First-principles data

1. InGaZnO4 (space group P2/m), Zn antisite on the Ga site (Zn_Ga), Ga and Zn ordered in rows, charge 0, spin 1/2, about Cs symmetry, nucleus: In with 6 O at 2.15 to 2.25 Å, 3.15 Å from the atom with the most spin: hybrid DFT (HSE06) (remark: the isotropic part lacks core polarization) principal ¹¹⁵In hyperfine value (smallest in size) -12.3 MHz, principal ¹¹⁵In hyperfine value (middle in size) -12.5 MHz, principal ¹¹⁵In hyperfine value (largest in size) -13.6 MHz